A Cu-for-Cd substitution in Hg2Cd3SeS4 in No. 119 was studied in the study of a defect (r²SCAN+rVV10, along one configuration coordinate), where its full width at half maximum of the defect emission at 300 K equals 0.23 eV and its Huang-Rhys factor of the defect equals 8.5. Within r2SCAN, Gd2SnO5 in No. 62 is found to have a volume of 14.7 A^3/atom. Sc7Cr8RhTe8O48 in P-1 was studied in r²SCAN+U, where its bulk elastic modulus equals 181 GPa. Within r²SCAN+rVV10, Cs8Cu16IrV7Se32 in P1 is found to have a ΔH_f of -0.79 eV per atom. Within r²SCAN+rVV10, Cs2BeF4 in No. 62 is found to have a magnetic moment of 0.00 μ_B/atom. TbFe6Sn6 in Cmcm was studied in r2SCAN, where its bulk elastic modulus equals 105 GPa. Within r2SCAN, a dilute Ga solute in Co6Ge2Si in Amm2 is found to have a ΔH_sol(Ga on Ge site) of -0.34 eV, a solution energy of Ga on the Ge site at saturation of 0.03 eV and a misfit volume of substitutional gallium on the germanium sublattice of 0.5 Å^3. Mg3Rh2Cu in No. 65 was studied in r²SCAN+rVV10, where its crystallographic density D_x equals 6.48 g/cm³, its E_hull (compound itself excluded from the hull) equals -10 meV/atom, its E_coh equals 3.91 eV per atom and its electronic DOS g(E_F) equals 0.19 per eV per atom. Within r2SCAN, double perovskite La2ZnRhO6 (remark: the magnetic order is undecided) is found to have a magnetic moment of 0.10 μ_B/atom. Within r2SCAN, NbMo4 in No. 12 is found to have a crystallographic density D_x of 9.86 g/cm³, an E_hull (compound itself excluded from the hull) of 14 meV/atom, an E_coh of 5.83 eV per atom and an electronic DOS g(E_F) of 0.49 per eV per atom. Within HISS, HfSnO4 in No. 65 is found to have a calculated E_g (HISS) of 5.12 eV and an offset of the lowest direct gap above the band gap calculated with HISS of 0.00 eV. An O interstitial defect in MnFe3Si4 in No. 146 was studied in r2SCAN, where its binding energy (BE) of one additional O atom equals 0.09 eV, its excess volume of the cell with one added O atom over the pristine cell equals 13.7 Å^3 and its change in total magnetization of the cell upon insertion of one O atom equals 0.82 Bohr magnetons.